SevenNet-0 (machine-learned potential) gives boron at the carbon position (B_C) in ordered Hf₀.₅Zr₀.₅C (#166) (1 out of 14) a ΔE_sub of 0.97 eV.

LDA+SOC gives silicon at the germanium position (Si_Ge) (next to 4 Sn) in SnGe₂ (#156) (1 out of 16) (remark: doubtful: it includes the strain energy of another functional's geometry) a ΔE_sub of 0.23 eV.

PET-OMat-S (machine-learned potential) predicts that copper at the zinc position (Cu_Zn) in CdHgZnS₃ (#156) (at a (0001) biaxial strain of +2% (ordered structure's axes), site fraction 1/4) has a ΔE_sub of 1.61 eV.

PET-MAD-S 1.6 (machine-learned potential) gives tungsten on a lattice site (W_Li) in hcp Li (1 out of 48) a ΔE_sub of 4.49 eV.

SevenNet-l3i5 (machine-learned potential) gives zinc at the nickel position (Zn_Ni) in AgNiAl (#107) (1 out of 9) a ΔE_sub of 0.56 eV.

r²SCAN+rVV10 predicts that cadmium at the aluminum position (Cd_Al) in ordered Al₀.₂₅In₀.₇₅N (#215) (1 out of 4) has a ΔE_sub of 5.19 eV.

r²SCAN+rVV10 predicts that oxygen at the nitrogen position (O_N) (next to 1 In and 5 Sc) in ordered Sc₀.₇₅In₀.₂₅N (#123) (1 out of 16) has a ΔE_sub of -2.70 eV.

MACE-MPA-0 (machine-learned potential) predicts that antimony at the selenium position (Sb_Se) (next to 2 Mo and 1 W) in a sheet of ordered W₀.₅Mo₀.₅Se₂ (1 out of 24) has a ΔE_sub of 1.55 eV.

GGA-PBEsol gives indium at the silicon position (In_Si) in 2H-SiC (1 out of 18) a ΔE_sub of 4.27 eV.

SevenNet-l3i5 (machine-learned potential) gives phosphorus at the oxygen position (P_O) (site 3 of 3) in ordered Ge₀.₂₅Sn₀.₇₅O₂ (#71) (1 out of 16) a ΔE_sub of 5.06 eV.

r²SCAN gives Au substituting for Co in Co (Fm-3m) (1 in 27) (remark: doubtful: it includes the strain energy of another functional's geometry) a ΔE_sub of 1.05 eV.

r²SCAN gives Si substituting for In in Sc2InN3 (P-3m1) (under +3% of biaxial strain in the (0001) plane ({111} on the underlying cubic axes), 1 in 4) a ΔE_sub of 0.79 eV.